Calculated properties

We ran MS0 on the (100) face of Zr₄N₅ (zirconium nitride) (space group I4/m, #87) (slab thickness = 10.8 Å) and found that its WF is 2.2 eV.
When the (112̄0) face of Sr-Au-Ag compound SrAuAg₂ (space group R3m, #160) (slab thickness = 7.0 Å) is calculated with r²SCAN, the average DOS within approximately ±0.2 eV of the Fermi level is 0.347 states/eV per atom.
We ran vdW-DF2 on a Br substitutional on Se in SnHf₂S₅Se (space group P3m1, #156) (1 in every 4 substituted) (remark: doubtful) and found that its total magnetic moment per cell is 0.002 μB and its max. atomic spin moment m_s is 0.000 μB.
We ran HSE06 on the (110) face of Mg-Hf-Zr-Ag compound MgHfZrAg (space group P4mm, #99) (slab thickness = 11.1 Å) and found that its WF is 3.7 eV.
We ran optB88-vdW on Co substituting for Li in K2LiAlH6 (space group Fm-3m) (1 in 4) and found that its total magnetic moment per cell is 2 μB and its max. atomic spin moment m_s is 1.685 μB.
We ran HSE06 on Ga9Al6P3As10Te2 (space group P1) (close pair) and found that its theoretical largest spacing between adjacent energy levels near the Fermi level is 1.681 eV.
We ran MS1 on a (101̄0) thin film of Ti-Cu compound TiCu₂ (roughly 7 Å in thickness, outermost Cu sites occupied by Co) and found that its total magnetic moment per atom is 0.5 μB/atom.
When a neutral vacant Pt site (site 1 of 3) in Pt-Sn compound Pt₅Sn (space group Cmmm, #65) (periodic cell with 36 atoms) is calculated with r²SCAN, the average DOS within approximately ±0.4 eV of the Fermi level is 0.700 states/eV per atom.
When a S substitutional on Te in V₃Te₂ (vanadium telluride) (space group I4/mmm, #139) (1 in every 10 substituted) is calculated with r²SCAN, the average DOS within approximately ±0.4 eV of the Fermi level is 0.696 states/eV per atom.
We ran GGA-PBEsol on the Ca-Pt-Zn compound CaPtZn₃ (space group Cmcm, #63) and found that its average DOS within approximately ±0.2 eV of the Fermi level is 0.363 states/eV per atom, its shear modulus (VRH average) is 18.06 GPa, its polycrystalline Young's modulus (Hill) is 50.37 GPa, its ν_H is 0.395, its speed of sound (longitudinal, polycrystalline) is 3.631 km/s and its polycrystalline transverse sound velocity is 1.516 km/s.
When the Ni-Pt-Al compound NiPtAl (space group Pnma, #62) is calculated with mBEEF, the theoretical bandgap is 0.0 eV.
When the (11-20) surface of ZrGe2O6 (space group P-31m) (9.8 Å film) is calculated with r²SCAN, the conduction band minimum below the vacuum level is 3.6 eV.
When the (110) face of Y-Sc-Ni compound YSc₂Ni₃ (space group P4/mmm, #123) (slab thickness = 6.8 Å) is calculated with HSE06 (remark: doubtful), the average DOS within approximately ±0.2 eV of the Fermi level is 0.593 states/eV per atom.
When neutral Mg on the Se site (6-fold site) in Ba₃MgY₃Se₈ (barium magnesium yttrium selenide) (space group R3̄m, #166) (relative to the pure elements, supercell of 30 atoms) is calculated with HSE06 (remark: doubtful: it includes the strain energy of another functional's geometry), the E_f is 6.7 eV.
When the (110) face of Sc-Zr-Pt-Pd compound ScZrPtPd (space group F4̄3m, #216) (slab thickness = 4.6 Å) is calculated with r2SCAN+SOC, the WF is 3.6 eV.
We ran r²SCAN on the Sr-Pt-Zn-Ga compound Sr₂Pt₄Zn₃Ga (space group C222, #21) and found that its average DOS within approximately ±0.4 eV of the Fermi level is 0.323 states/eV per atom.
When the (010) face of Au-Ag-Al compound Au₈Ag₃Al₂ (space group Cmmm, #65) (slab thickness = 14.9 Å) is calculated with HSE12 (remark: doubtful: it includes the strain energy of another functional's geometry), the surface energy is 1.1 J m⁻².
We ran GGA-PBEsol on a neutral Rh vacancy in Rh2Cu5 (space group P-1) (28-atom cell) and found that its average DOS within approximately ±0.4 eV of the Fermi level is 0.897 states/eV per atom.
When half-Heusler PdMgSb(110) surface (space group F4̄3m, #216) (slab thickness = 15.5 Å) is calculated with vdW-DF2 (remark: doubtful: it includes the strain energy of another functional's geometry), the surface energy is 0.6 J m⁻².
We ran HSE06 on the (100) face of Sr-Au-Zn compound SrAuZn₃ (space group I4mm, #107) (slab thickness = 6.4 Å) (remark: doubtful: it includes the strain energy of another functional's geometry) and found that its surface energy is 0.8 J m⁻².
We ran BEEF-vdW on neutral Rh on the Pt site in Rh-Pt compound Rh₂Pt (space group Pnma, #62) (periodic cell with 24 atoms) and found that its average DOS within approximately ±0.4 eV of the Fermi level is 1.601 states/eV per atom.
We ran r²SCAN on a neutral vacant Pd site (next to 4 Nb and 8 Pd) in Ca-Nb-Pd compound CaNbPd₆ (space group P4/mmm, #123) (relative to the pure elements, supercell of 32 atoms) and found that its E_f is 1.9 eV.
When the (001) face of cesium bromodiiodide (CsI₂Br) (space group Pnma, #62) (slab thickness = 14.5 Å) is calculated with SevenNet-l3i5 (machine-learned potential), the surface energy is 0.0 J m⁻².
We ran r²SCAN on neutral Pd on the Co site in Co-Pd-Zn compound CoPd₆Zn (space group P4/mmm, #123) (relative to the pure elements, supercell of 32 atoms) and found that its E_f is -0.2 eV.
When the Hf-Ag-Au compound Hf₂Ag₅Au₃ (space group Amm2, #38) is calculated with SOGGA, the cell volume per atom is 17 Å³ per atom.
We ran MACE-MPA-0 (machine-learned potential) on the (101̄1) face of Sr-Pt-Pd compound Sr₆Pt₂Pd (space group P3̄1m, #162) (slab thickness = 14.1 Å) and found that its surface energy is 0.4 J m⁻².
When a Mg substitutional on Zn (10-fold site) in Zr-Cu-Zn compound ZrCu₂Zn₁₀ (space group P1̄, #2) (1 in every 20 substituted) is calculated with r²SCAN, the energy of substitution is 0.5 eV.
We ran HISS on the (101̄0) face of MnHfF₆ (manganese hafnium fluoride) (space group R3̄, #148) (slab thickness = 6.7 Å) and found that its ionization potential (IP) is 9.4 eV.
When a (110) thin film of Rh-Co compound RhCo (roughly 9 Å in thickness, a {100} face of the cubic parent, outermost cobalt substituted with niobium) is calculated with HISS, the average DOS within approximately ±0.2 eV of the Fermi level is 0.432 states/eV per atom, the DOS spin polarization near E_F is -3.65 % and the max. atomic spin moment m_s is 2.378 μB.
When Pb₅S₂SeTe₂(010) surface (space group C2/m, #12) (slab thickness = 8.7 Å) is calculated with LDA, the ionization potential (IP) is 4.8 eV.
When the (110) surface of Y2Sc3 (space group I4/mmm) (7.1 Å film) is calculated with GGA-PBEsol, the theoretical bandgap is 0.0 eV.
We ran MACE-MPA-0 (machine-learned potential) on Hf₅ZrVSb₂ (hafnium zirconium vanadium antimonide) (space group Amm2, #38) and found that its incompressibility is 104 GPa.